DFT results

An As atom (in AsH2; bonded to 2 H, and to Si of the surface) of reacted AsH3 (split into AsH2 (on Si) and H (on Si)) on bare (100)-oriented silicon surface with asymmetric dimers in a primitive (2×2) pattern (0.85 nm⁻² coverage) was studied in PBEsol ΔSCF on r2SCAN+rVV10 geometries (remark: its lab check passed, but had no case like this; its calibration, in a metal, may not carry over; other products may be lower), where its As 3d5/2 core-electron binding energy (CEBE) from the adsorbate-free substrate's vacuum level on a scale anchored to one measured line equals 46.38 eV.
An As atom (bonded to 3 H, and to Hf of the surface) of intact adsorbed AsH3 on amorphous HfO2 surface at a coverage of 6.7 OH per nm² (0.84 nm⁻² coverage) was studied in r2SCAN ΔSCF on r2SCAN+rVV10 geometries (remark: its lab check passed, but had no case like this; one small patch, and a learned potential made the glass; its calibration, in a metal, may not carry over), where its As 3d5/2 core-electron binding energy (CEBE) from the adsorbate-free substrate's vacuum level on a scale anchored to one measured line equals 47.78 eV.
A surface As atom (bonded to 3 Ga, and to In of the adsorbate; 0.2 Å below the adsorbate-free surface's top heavy atom) beside reacted InMe3 (split into C2H6In (on As) and CH3 (on Ga)) on bare GaAs(110) (coverage 0.74 per nm²) was studied in HSE06 ΔSCF on r2SCAN+rVV10 geometries (remark: its lab check passed, but had no case like this; its calibration, in a metal, may not carry over; other products may be lower), where its As 3d5/2 core-electron binding energy (CEBE) from the adsorbate-free substrate's vacuum level on a scale anchored to one measured line equals 45.83 eV.
An As atom (bonded to 2 H and C) of gaseous (tert-butyl)arsine (AsH2(tBu)) (isolated gas-phase molecule) was studied in HSE06 ΔSCF on r2SCAN+rVV10 geometries (remark: its lab check passed, but lacked some of these elements; its calibration, in a metal, may not carry over), where its binding energy Eb of the arsenic 3d5/2 level with respect to the vacuum level on a scale anchored to one measured peak equals 47.96 eV.
An As atom (bonded to 3 Cl) of gaseous arsenic trichloride (AsCl3) (isolated molecule) was studied in RPBE ΔSCF on r2SCAN+rVV10 geometries (remark: its lab check passed, but lacked some of these elements; its calibration, in a metal, may not carry over), where its binding energy Eb of the arsenic 3d5/2 level with respect to the vacuum level on a scale anchored to one measured peak equals 51.24 eV.
Within HSE06 ΔSCF on r2SCAN+rVV10 geometries, an As atom (bonded to 3 C) of gaseous trimethylarsine (AsMe3) (isolated gas-phase molecule) (remark: its lab check passed, but lacked some of these elements; its calibration, in a metal, may not carry over) is found to have a binding energy Eb of the arsenic 3d5/2 level with respect to the vacuum level on a scale anchored to one measured peak of 47.75 eV.
An As atom (bonded to 3 Cl, and to Cu of the surface) of intact adsorbed AsCl3 on pristine copper (111) substrate (1.14 nm⁻² coverage) was studied in r2SCAN ΔSCF on r2SCAN+rVV10 geometries (remark: its lab check passed, but had no case like this; its calibration, in a metal, may not carry over; at best metastable, as a reacted form is lower), where its EB(As 3d5/2) (EF = 0, calibrated to one experimental line) equals 43.14 eV.